Crystal	Symmetry	Method	Result
CoTi(PO4)2	P-1	r2SCAN+U	stiffness matrix element C45 -0.4 GPa; stiffness matrix element C46 -3.2 GPa; stiffness matrix element C56 0.5 GPa
orthorhombic Hf-Fe-Ni compound Hf6Fe5Ni	Immm	DFT (r2SCAN)	cell volume per atom 15.6 Å^3/atom